First-principles data

Compound & Method & Shortest Al–Ni bond length between adsorbate and surface [Å] & Shortest aluminum-aluminum bond from adsorbate to surface [Å] & Longest aluminum-carbon bond length in the adsorbate [Å] & Maximum C-C bond length within the adsorbate [Å] \\
\hline
Al(CH$_{3}$CH(CH$_{2}$)CH$_{3}$)2 on the Al/Ni-terminated NiAl(110) surface & rev-vdW-DF2 & 2.49 & 2.90 & 2.03 & 1.54 \\